Calculated properties

| crystal | system | functional | ¹⁴N isotropic hyperfine coupling constant [MHz] | nitrogen-14 anisotropic hyperfine parameter (A∥ − a)/2 [MHz] | CQ(¹⁴N) [MHz] | EFG asymmetry parameter η | local spin population from Voronoi analysis [electrons] | s-orbital spin population in the atom's PAW sphere [electrons] |
|---|---|---|---|---|---|---|---|---|
| w-AlN | Sc_Al-V_Al pair, charge 0, spin 3/2, about Cs symmetry, nucleus: N with 3 Al at 1.87 to 1.89 Å, with the most spin, mean of 2 alike | HSE06 | 10.3 | 11.5 | 5.03 | 0.03 | 0.760 | 0.020 |